Simulation summary

r²SCAN run on NbC (Fm-3m), Ag migration by the vacancy mechanism, on C's site, paired with a vacancy of C (remark: not checked against measurements) finished: vacancy–solute binding energy, positive for attraction = -0.01 eV
RPBE on r²SCAN+rVV10 geometries run on a shorted capacitor of wurtzite Al0.67Sc0.33N (0001) between Pt(111) electrodes, 8 cation planes thick, ordered alloy with zigzag chains of the rarer cation, fcc Pt strained to fit the film, abrupt single-domain model, with Ga in place of all the outermost cations at its top interface, at the bottom electrode (remark: the same calculation in r2SCAN+rVV10 missed its lab check; includes any change in the interface's bonding) finished: electron barrier with polarization pointing away from the electrode minus that with it pointing toward the electrode = -0.40 eV
rev-vdW-DF2 run on reaction Rh(acac)(cod)* → Rh(cyclo[CH2CH2CHCHCH2CHCHCH])(acac)* + H* on Rh(211) precovered with 11.2 H per nm², 1.78 nm² cell, acac: acetylacetonate, cod: 1,5-cyclooctadiene (remark: this method missed its lab check on clean surfaces' barriers) finished: activation energy from the adsorbed reactant = 1.00 eV
optB88-vdW//rev-vdW-DF2 run on AlI3 adsorbed on Al/Ni-terminated NiAl(110) precovered with 3.0 (EtCp) per nm², 1.64 nm² cell (remark: the same calculation in rev-vdW-DF2 missed its lab check on clean surfaces; an adsorbed state may be short-lived; it may split as it lands) finished: E_ads (negative if bound) = -1.93 eV